First-principles data

Formula & System & Functional & Remark & Core-level Ti 2p3/2 binding energy (from the Fermi level, calibrated to one measured line) [eV] \\
\hline
pristine C54 TiSi$_2$(001) & surface Ti atom (bonded to 8 Si, and to C of the adsorbate; level with the adsorbate-free surface's top heavy atom) beside intact adsorbed C2H6, at a coverage of 0.64/nm² & RPBE ΔSCF on r2SCAN+rVV10 geometries & its lab check passed, but had no case like this; the thin slab distorts; the surface is metastable, as it has a lower form; its calibration, in a metal, may not carry over & 453.89 \\
clean (100)-oriented TiN surface & surface Ti atom (bonded to 5 N, and to 2 C of the adsorbate; 0.1 Å below the adsorbate-free surface's top heavy atom) beside intact adsorbed thiophene, at a coverage of 0.86/nm² & r2SCAN ΔSCF on r2SCAN+rVV10 geometries & its lab check passed, but had no case like this; its calibration, in a metal, may not carry over & 454.88 \\